Computed values

When AuAg2AsS4 [P-42m] is calculated with PET-OMat-S (machine-learned potential), the average volume per atom is 23.1 Å³/atom.

When W₂O₃S₃ [Cmm2] (at 2 GPa) is calculated with DFT-PBE, the average DOS within approximately ±0.2 eV of the Fermi level is 0.131 states/eV per atom.

We ran DFT-r2SCAN on Al₃As₂Sb [P3m1] and found that its bulk modulus K is 66 GPa.

We ran PET-MAD-S 1.6 (machine-learned potential) on K₂BiCPO₇ [P2₁/m] (+1.5% uniaxial strain along [100]) and found that its total energy per atom referenced to zero strain is 0.402 meV atom⁻¹ and its σ (uniaxial, tension positive) is 0.512 GPa.

When CSi₃ [P4̄m2] is calculated with DFT-PBEsol, the density is 2.742 g/cm3, the nearest-neighbor distance averaged over all atoms is 2.052 Å, the lattice parameter a is 3.411 Å, the c-axis length is 5.010 Å and the ⟨d⟩ from the C site to its 4 NNs is 1.978 Å.

We ran rigid-ion Morse (force field) on ZnSiO₃ (zinc metasilicate) [Cm] and found that its lowest zone-centre optic mode frequency (negative when imaginary) is -153.7 cm^-1.

When Cu2GaAlSe4 [I-4] (+3% uniaxial strain along [100], other dimensions held) is calculated with DFT-PBE, the calculated electronic band gap is 0.40 eV. In experiments on unstrained CuAl0.5Ga0.5Se2 (alloy), the band gap is 2.21 eV (single crystal, 10 K, from A exciton series, wavelength-modulated reflectivity).

We ran PBE+U on Li₄Cr₃Ni₃O₁₂ [F222] and found that its largest single-site spin moment (m_max) is 2.740 μB.